First-principles data

Within DFT (PBE), Cd on the Li site (Cd_{Li}) in gamma-AlLiO2 (with 25% cadmium) is found to have a calculated largest energy gap near the Fermi level of 2.756 eV and a calculated energy of the lowest unoccupied state relative to the highest occupied state of 0.000 eV.
Within r2SCAN meta-GGA, a neutral interstitial H atom (H_{i}) in cesium manganese telluride (Cs2MnTe2) (#15) (30-atom supercell) is found to have a largest host-atom relaxation distance of 0.303 angstrom.